With DFT-r2SCAN, we obtain for Sn_Hf-Cu_i in monoclinic hafnium oxide (q = -1) a Bader effective charge of an individual O atom at a distance of 3.3 Å from the defect center of -1.35 e, a Bader effective charge of an individual Hf atom at a distance of 3.4 Å from the defect center of 2.62 e, a Bader effective charge of an individual O atom at a distance of 3.5 Å from the defect center of -1.37 e, a Bader effective charge of an individual Hf atom at a distance of 3.7 Å from the defect center of 2.62 e, a Bader effective charge of an individual Hf atom at a distance of 3.8 Å from the defect center of 2.63 e and a Bader effective charge of an individual O atom at a distance of 4.2 Å from the defect center of -1.29 e.